Calculated properties

reaction SbCl$_2$(SH)(g) + e⁻ → SbCl$_2$⁺(g) + SH⁻(g) + e⁻; B2GP-PLYP-D3(BJ)//ωB97X-D3(BJ) (remark: not checked against measurements); thermochemical threshold energy at 0 K 8.66 eV
initially bare α-Al$_2$O$_3$(0001) slab carrying 10.2 adsorbed HCl per nm², 1.37 nm² cell; r2SCAN+rVV10 (remark: a rebuilt layer, which a real surface needn't reach); mean Bader charge before the modification (lifted surface Al bonded to 4 Cl of the added atoms) 2.55 e; mean Bader charge after the modification (lifted surface Al bonded to 4 Cl of the added atoms) 2.47 e
molybdenum (Im$\bar{3}$m, #229), freestanding 1.18 nm (111) film, 13 atomic layers, 300 K, current along [10-1], by projection on atomic spheres; r2SCAN; share of the ballistic conductance (layer 7 from the top) 4.8 %
reduced-density amorphous InGaZnO$_4$ (ρ = 5.24 g cm⁻³), Ga atom (neighbours O at 1.80, 1.85, 1.86 and 1.87 Å; nearest metal Zn at 2.98 Å; 2.5 Å from the defect) at interstitial H (charge +1; as a hydroxyl; nearest metals Ga at 2.4 Å, Ga at 2.5 Å, Zn at 2.9 Å, Zn at 3.1 Å and Ga at 3.2 Å); HSE06 ΔSCF on r2SCAN geometries (remark: not checked against measurements; a learned potential made the glass; without the cell's charged background, about 0.2 eV higher per unit of positive charge); core-level Ga 2p binding-energy shift (relative to its element's mean in the defect-free film) 0.15 eV
InF$_2$ + H channel of gas-phase InHF$_2$ dissociation; ωB97M-V//ωB97X-D3(BJ) (remark: not checked against measurements); bond dissociation energy at 0 K 2.94 eV
HfO2 (P21/c), cleavage on the (001) plane, baddeleyite structure, axes a < b < c, β = 100°, cut between atomic planes 0.21 Å apart, with O outermost on both sides; r2SCAN (remark: on a k-mesh that may miss the band edges); calculated band gap (at a rigid opening of 1.05 Å) 3.61 eV; calculated band gap (at a rigid opening of 1.4 Å) 3.37 eV; calculated band gap (at a rigid opening of 1.9 Å) 3.19 eV; calculated band gap (at a rigid opening of 2.6 Å) 3.09 eV; calculated band gap (at a rigid opening of 3.6 Å) 3.08 eV
B2 MgPd, r2SCAN structure; r2SCAN+SOC + Boltzmann transport with a constant mean free path (remark: the same calculation in r2SCAN missed its lab check; the lattice has imaginary phonons at 295 K in one or more functionals); apparent carrier density from the size of the mean Hall coefficient at 295 K 9.92 ×10²² cm⁻³; Hall mobility at 295 K per nm of mean free path 0.770 cm²/(V s)
gas-phase dissociative electron attachment e⁻ + Hf(MeCp)2 → Hf(MeCp) + MeCp⁻; PBE0-D3(BJ)//ωB97X-D3(BJ) (remark: not checked against measurements; a ground state's spin is unsure); thermochemical threshold energy at 0 K 3.01 eV
the gas-phase dissociative ionization e⁻ + NO → N + O⁺ + 2 e⁻; B2GP-PLYP-D3(BJ)//ωB97X-D3(BJ) (remark: not checked against measurements); thermochemical threshold energy at 0 K 20.02 eV
ruthenium monoaluminide (Pm$\bar{3}$m, #221), Va$_{Al}$; r2SCAN (remark: not checked against measurements; its lowest form is Ru vacancy plus Ru on Al's site; uses lower magnetic states in which it wasn't relaxed); binding energy (positive if they attract) (Ru vacancy and Ru on Al's site) -0.02 eV
gaseous SeI2, name: selenium diiodide; ωB97M-V//ωB97X-D3(BJ); change in the cation's energy on relaxing from the neutral's geometry -0.04 eV; change in the anion's energy on relaxing from the neutral's geometry -0.98 eV
Si$_{36}$O$_{75}$H$_6$ model of amorphous SiO$_2$ with a 1:6 OH-to-Si ratio, one HF molecule, at one cell's bottleneck, in a ring of 9 Si and 9 O atoms, centred 2.14 Å from the nearest atom of the undisturbed glass, closest contact H to O 1.54 Å; rev-vdW-DF2 on r2SCAN+rVV10 geometries (remark: not checked against measurements; the glass is a bond-switching model); barrier to permeation (highest point of the easiest path through the glass, relative to the free gas) 0.43 eV; barrier to diffusion (highest point of the easiest path through the glass, relative to the lowest site) 0.91 eV
elementary step Sc(C$_2$H$_5$)Br$_2$* → Sc(C$_2$H$_4$)Br$_2$* + H* at the Al/Sc-terminated (111) surface of Al$_3$Sc; r2SCAN+rVV10//rev-vdW-DF2 (remark: this method puts whole depositions too far uphill); reaction energy (each species adsorbed separately) 0.06 eV
SnH$_4$ on hydroxylated α-cristobalite SiO$_2$(101) with 4.9 Q3 silanols per nm², coverage 0.61 per nm², intact; ωB97M-V//r2SCAN+rVV10 (remark: the same calculation in r2SCAN+rVV10 missed its lab check); adsorption energy (negative if bound) -0.30 eV
F_O in amorphous In-Ga-Zn-O (In:Ga:Zn = 1:1:4), charge -1, as a fluoride ion, with two electrons trapped near it, with F bonded to Ga at 1.91 Å, Zn at 2.23 Å, Ga at 2.27 Å; r2SCAN (remark: a learned potential made the glass; in a larger cell the conduction band may take its electrons); highest harmonic wavenumber of the defect's atoms, with the host held 413 cm-1; Bader charge of that F -0.80 e
oxygen vacancy in amorphous In–Ga–Zn–O (In:Ga:Zn = 3:1:2), 168-atom sample no. 3; HISS + transition-state theory with r2SCAN prefactors (remark: a learned potential made the glass; not checked against measurements; the highest saddle's energy is only estimated; corrected for the glass's own relaxation); log10 of the defect's diffusivity in cm²/s (at 100 °C, Fermi level at the conduction band minimum, with trapping at charge 0) -23.1; log10 of the defect's diffusivity in cm²/s (at 200 °C, Fermi level at the conduction band minimum, with trapping at charge 0) -18.4; log10 of the defect's diffusivity in cm²/s (at 400 °C, Fermi level at the conduction band minimum, with trapping at charge 0) -13.2
gaseous Te(NHMe)2, name: bis(methylamido)tellurium; ωB97M-V without VV10//ωB97X-D3(BJ) (remark: not checked against measurements); mean static electronic polarizability 12.6 Å³
Si(110), with one H on each top Si atom versus amorphous SiO2 with 4.1 OH per nm², initial uptake of GeH4 with no inhibitor, precursor at 10 Pa; transition-state theory on rev-vdW-DF2//r2SCAN+rVV10 (no better than guessing on published processes) (remark: this method missed its lab check on sticking probabilities; first steps on ideal surfaces, not a film's selectivity; one patch of a glass that a learned potential made; the reference surface relaxed to a lower form; the slab has a lower form; this approach missed its lab check on selectivity; uptake on H-terminated Si(110) may be too high); log10 of the uptake rate on H-terminated Si(110) over that on SiO2 (400 °C) -4.2; log10 of the uptake rate on H-terminated Si(110) over that on SiO2 (500 °C) -3.5; log10 of the uptake rate on H-terminated Si(110) over that on SiO2 (600 °C) -3.0
bare W(110), reaction [C2H5O]* + MoCl5 → Cl* + [C2H5O]MoCl4* at a full inhibitor layer of ethanol (bound by EtOH → C2H5O* + ½ H2; 6.7 per nm²), less one molecule per cell,, 1.48 nm² cell, gas at 10 Pa; transition-state theory on rev-vdW-DF2//r2SCAN+rVV10 (remark: not checked against measurements; each molecule is taken to wait as the bound ion; from a constrained structure, not a true saddle; the adsorbed precursor is ionized, so this holds only at about one per cell; the reference layer relaxed to a lower form; the top may be a constrained point on the way into the layer; with estimated vibrations); log10 of the rate constant of the reaction from the adsorbed state in s⁻¹ (400 °C) 4.1
stack of Al2O3 on Al0.25Ga0.75N(0001), interface 1, the Ga face, (0001), of Al0.25Ga0.75N against Al2O3; TASK (remark: one small model of the interface; the same calculation in HSE06 missed its lab check); valence band offset (VBM of Al0.25Ga0.75N less that of amorphous Al2O3) 0.08 eV; conduction band offset (CBM of amorphous Al2O3 less that of Al0.25Ga0.75N) 2.36 eV
monoclinic ZrO2(001) on amorphous SiO2, model's 62 O atoms bonded to two Si in the amorphous SiO2 in a stack; PBEsol on HSE06 geometries (remark: atoms' shifts narrowly missed their lab check; one small model of the interface; includes this model's interface dipole); mean initial-state O 1s binding-energy shift (relative to the mean line inside the monoclinic ZrO2) 0.11 eV; lowest initial-state O 1s binding-energy shift (relative to the mean line inside the monoclinic ZrO2) -0.29 eV; highest initial-state O 1s binding-energy shift (relative to the mean line inside the monoclinic ZrO2) 0.70 eV
gas-phase dissociation MoO(NMe2)2⁻ → MoO(NMe2)⁻ + NMe2; ωB97M-V//ωB97X-D3(BJ) (remark: not checked against measurements); dissociation energy at 0 K 3.17 eV
gaseous TaCl(NH2)⁺, triplet, cation of: amidochlorotantalum; ωB97M-V//ωB97X-D3(BJ) (remark: the singlet is spin-contaminated, so the true gap is probably about twice this; a ground state's spin is unsure); electronic energy of the singlet relative to the triplet 0.06 eV
gaseous TaCl3(OEt), name: trichloro(ethoxo)tantalum; PBE0-D3(BJ)//ωB97X-D3(BJ) (remark: not checked against measurements); vertical ionization energy 7.14 eV; adiabatic ionization energy 6.31 eV; vertical electron affinity 0.78 eV; adiabatic electron affinity 1.38 eV; anion vertical detachment energy 2.22 eV
gaseous Nb(OMe)3, name: trimethoxoniobium; ωB97M-V//ωB97X-D3(BJ); Nb 4d share of the orbital emptied by vertical ionization 66 %; Nb 5s share of the orbital emptied by vertical ionization 30 %; root-mean-square radius of the orbital emptied by vertical ionization 1.6 Å
monoclinic HfO2(010) between Pt(111) electrodes, Hf atom (bonded to 7 O at 2.06 to 2.29 Å; 5.1 Å into the monoclinic HfO2(010) from the electrode's outer plane) in a stack; PBEsol ΔSCF on r2SCAN geometries (remark: atoms' shifts narrowly missed their lab check; one small model of the interface; the shift's zero is unsure by a few tenths of an eV; the frozen core made Hf's shifts 21% too large in test molecules); core-level Hf 4f binding-energy shift (relative to the mean line 3 to 5.5 Å from the metal in the monoclinic HfO2(010)) 0.27 eV; initial-state part of the Hf 4f shift (relative to the mean line 3 to 5.5 Å from the metal in the monoclinic HfO2(010)) 0.33 eV; final-state (screening) part of the Hf 4f shift (relative to the mean line 3 to 5.5 Å from the metal in the monoclinic HfO2(010)) -0.06 eV
the aqueous cleavage of the Si-N bond of Si(NH2)3-N(SiH3)2 (a cluster model of silicon nitride) by water (helped by NH4⁺), 3 further explicit waters, etchant at 1 mol/L, associative path; ωB97M-V/SMD//B3LYP-D4 (remark: this method missed its lab check; probably overstates the barrier, as another protonated group would leave first; another path, with a much lower barrier, may be taken instead; ωB97M-V's Si-N barriers are far below those from measured etch rates); Gibbs energy barrier at 25 °C (largest rise from the reactants or any minimum reached first) 81.2 kJ/mol; log10 of the Eyring rate per bond in s⁻¹ (25 °C, 1 mol/L of etchant) -1.4
the gas-phase reaction BMe2(vinyl) → BMe2 + vinyl; a collision-limit estimate on ωB97M(2)//PBE0-D3(BJ) (remark: not checked against measurements); log10 of an upper bound on the high-pressure rate constant in s⁻¹ (200 °C) -33.7; log10 of an upper bound on the high-pressure rate constant in s⁻¹ (300 °C) -24.4; log10 of an upper bound on the high-pressure rate constant in s⁻¹ (400 °C) -17.8
monoclinic gallia, Cr$_{Ga}$, on the 4i site with 6 O neighbours at a mean 2.00 Å, with the pure elements as reservoirs; rev-vdW-DF2 with HSE06 band edges (remark: not checked against measurements); formation energy with Fermi level in mid gap -0.37 eV; most stable charge with Fermi level in mid gap 1 e
third TS in the Ge-O bond-breaking reaction between OH⁻(aq) and the GeO$_2$ model cluster GeCl$_3$-OGeH$_3$, 3 further explicit waters, etchant at 1 mol/L, associative path; at this point: 2 H transfers; ωB97M-V/SMD//B3LYP-D4; Ge-O Wiberg bond order (bond to the leaving group) 0.58; intrinsic atomic orbital charge on the central Ge 1.31 e; intrinsic atomic orbital charge on the leaving O -0.92 e
bixbyite indium sesquioxide, F$_{O}$–Va$_{O}$ complex, charge +1, atom: In with 4 O at 2.12 to 2.28 Å and 1 F at 2.52 Å, 1.9 Å from the defect; r2SCAN ΔSCF (remark: such values missed their lab check, which had only other elements; less sure, as charge may have moved towards the hole); core-level In 3d binding-energy shift (relative to the same site in the perfect crystal) 0.13 eV; core-level In 3d binding-energy shift (relative to the mean over In's sites in the perfect crystal) 0.14 eV; final-state (screening) part of the In 3d shift (relative to the same site in the perfect crystal) -0.76 eV
Ti(0001)/w-Al$_{0.67}$Sc$_{0.33}$N(0001)/Ti(0001) junction in short circuit, 8 cation planes thick, ordered alloy with zigzag chains of the rarer cation, hcp Ti strained to fit the film, single domain; TASK on r2SCAN+rVV10 geometries (remark: the same calculation in r2SCAN+rVV10 missed its lab check; an electrode reconstructed; an interface reacted; includes any change in the interface's bonding); change in the electron barrier on polarization switching (pointing away from the electrode minus toward it) -0.29 eV